Computed values

Q: What does PBEsol give for Pb substituting for Ge (site 3 of 3) in K2Cu3Ge5O14 (space group P-1) (1 in 5)?
A: The net magnetic moment of the simulation cell (spin only) is 3 μ_B and the largest atomic spin magnetic moment is 0.605 μ_B.

Task: estimate the PBEsol result for a Ba-for-Rb substitution (next to 3 Bi and 6 K) in Rb2K4SbBi (space group P-6m2, No. 187) (1 in every 6 substituted) (remark: doubtful: the moment doesn't fit the electron count, so bands are partly filled on this k-mesh).
Answer: net magnetic moment of the simulation cell (spin only) 0.750 μ_B and largest atomic spin magnetic moment 0.033 μ_B

Q: What does TM give for a N-for-O substitution in fluorite plutonia (1 in every 16 substituted)?
A: The net magnetic moment of the simulation cell (spin only) is 31 μ_B and the largest atomic spin magnetic moment is 4.089 μ_B.

Q: What does MGGAC give for a Se-for-N substitution (site 3 of 3) in Mg2LaNbN4 (space group Pmn2_1, No. 31) (1 in every 16 substituted)?
A: The net magnetic moment of the simulation cell (spin only) is 0.997 μ_B and the largest atomic spin magnetic moment is 0.410 μ_B.

Task: estimate the r2SCAN result for a Sb-for-Se substitution in wurtzite zinc monoselenide (1 in every 18 substituted) (remark: doubtful).
Answer: net magnetic moment of the simulation cell (spin only) 1 μ_B

Task: estimate the HSE12 result for a vanadium-for-Ti substitution (next to 2 As, 3 Ga and 10 Ti) in Ti10Ga3As3 (space group P-62m, No. 189) (1 in every 20 substituted) (remark: doubtful).
Answer: net magnetic moment of the simulation cell (spin only) 0.022 μ_B

Q: What does r2SCAN give for a Mo-for-Ge substitution (next to 3 Co and 6 Ti) in TiCoGe (space group P31m, No. 157) (1 in every 9 substituted) (remark: doubtful: the cells may be in different spin or electronic states, so their differences needn't come from the stated change)?
A: The net magnetic moment of the simulation cell (spin only) is 2.193 μ_B and the largest atomic spin magnetic moment is 0.672 μ_B.

Q: What does r²SCAN+rVV10 give for an O-for-F substitution in LaInF6 (space group Fm-3m, No. 225) (1 in every 24 substituted)?
A: The net magnetic moment of the simulation cell (spin only) is 1 μ_B and the largest atomic spin magnetic moment is 0.897 μ_B.